DFT results

| Formula | Case | Functional | Remark | ¹⁷O quadrupole coupling C_Q (eQV_zz/h) [MHz] |
|---|---|---|---|---|
| amorphous InGaZnO4 | O atom (bonded to 1 In, 1 Ga and 1 Zn; 3.27 Å from the defect) at an O vacancy (charge +2; the missing O was bonded to 2 In and 1 Ga; nearest metals In at 2.3 Å, Ga at 2.9 Å, In at 3.0 Å, Ga at 3.7 Å and Ga at 3.8 Å) | HSE06 on r2SCAN geometries | such values missed their lab check; a learned potential made the glass | 5.01 |